| formula | symmetry | case | functional | remark | result |
|---|---|---|---|---|---|
| Hf3GaC2 | P63/mmc | - | r²SCAN+SOC | - | density of states within about 0.4 eV of the Fermi level 0.218 states/eV per atom |
| copper aluminum germanide (CuAlGe) | No. 216 | (110) facet, 10.1 Å thick film | DFT-r2SCAN | - | density of states within about 0.2 eV of the Fermi level 0.328 states/eV per atom |
| sodium lithium ruthenium oxide (Na2Li2RuO4) | No. 12 | Mg on the Li site (MgLi), substituted fraction x = 1/6 | DFT-r2SCAN | not the ground state | lattice constant a 10.65 Å; lattice constant b 3.186 Å; lattice constant c 7.614 Å; mean distance from the doped site to its 4 nearest neighbours 1.926 Å; change in volume per atom 2.264 % |
| vanadium cobalt nickel silicide (V2Co3NiSi6) | No. 160 | neutral vanadium-on-Si antisite (site 6 of 6), 36-site supercell, all Δμ = 0 relative to the elemental phases | DFT-r2SCAN | - | formation energy 2.0 eV |